{"compound": "amorphous In-Ga-Zn oxide (In:Ga:Zn = 1:3:6)", "system": "Ga atom (bonded to 5 O at 1.84 to 2.34 Å), defect-free, quenched sample 1", "method": "HSE06 on r2SCAN geometries", "remark": "such values missed their lab check; a learned potential made the glass; the sign means little, as η is near 1", "gallium-71 quadrupolar coupling C_Q [MHz]": -21.5}
{"compound": "aqueous cleavage of the Si-O bond of Si(CH=CH2)(OH)2-OSiH3 (a cluster model of a low-k film or a silane's monolayer) by H3PO4", "system": "3 additional explicit water molecules, 1 M etchant, associative mechanism, second alternative to the lowest pathway found", "method": "ωB97M-V/SMD//B3LYP-D4", "remark": "this method missed its lab check", "free energy of activation ΔG_act (25 °C, max. rise from reactants or any prior minimum) [kJ/mol]": 93.7}
{"compound": "N2H4* decomposition to 2 NH2* on the acetylacetonate-covered Ru(0001) surface (2.5 ligands/nm²)", "system": "1.59 nm² cell, acac: acetylacetonate", "method": "harmonic transition-state theory on r2SCAN+rVV10//rev-vdW-DF2", "remark": "the same calculation in rev-vdW-DF2 missed its lab check on clean surfaces' barriers; any barrier to entering the layer is left out", "log10 of the reactive sticking coefficient at 300 °C, neglecting site blocking by the layer": 0.0}
{"compound": "amorphous-phase InGaZnO4", "system": "Ga atom (bonded to 4 O; 3.98 Å from the defect) at an O vacancy (charge 0; the missing O was bonded to 1 In, 1 Ga and 2 Zn; nearest metals In at 1.7 Å, Ga at 1.7 Å, Zn at 2.4 Å, Zn at 2.8 Å and In at 3.6 Å)", "method": "LAK on r2SCAN geometries", "remark": "such values missed their lab check; a learned potential made the glass", "gallium-71 quadrupolar coupling C_Q [MHz]": 15.2}